DFT results

formula  system  theory  remark  Zn 2p3/2 binding energy (referenced to the vacuum level of the adsorbate-free surface, calibrated to one measured line) [eV]
adsorbate-free wurtzite-type ZnO(10-10)  surface Zn atom (bonded to 3 O, and to N of the adsorbate; 0.1 Å above the adsorbate-free surface's top heavy atom; one of 3 alike) beside the adsorbed product of the step Hf(NMe2)3* → Hf(NMe2)2* + NMe2* (earlier: Hf(NMe2)4 dissociates at its bond to NMe2), coverage = 0.75/nm2  PBEsol ΔSCF on r2SCAN+rVV10 geometries  its lab check passed, but had no case like this; its calibration, in a metal, may not carry over; the product may have lower forms  1026.32
bare amorphous InGaZnO4 substrate  surface Zn atom (bonded to 3 O, and to N of the adsorbate; 1.6 Å below the adsorbate-free surface's top heavy atom) beside reacted trisilylamine (split into H8NSi3 (on O and Zn) and H (on Ga)), coverage = 0.86/nm2  r2SCAN ΔSCF on r2SCAN+rVV10 geometries  its lab check passed, but had no case like this; one small patch, and a learned potential made the glass; its calibration, in a metal, may not carry over; other products may be lower  1027.47